We ran harmonic transition-state theory on rev-vdW-DF2 on the reaction O2* → 2 O* on Ru(0001) precovered with 5.9 CO per nm² (1.02 nm² cell) (remark: this method missed its lab check on clean surfaces' barriers; any barrier to entering the layer is left out; no saddle, as the path falls straight to the products) and found that its log10 of the reactive sticking coefficient at 300 °C, neglecting site blocking by the layer is 0.0.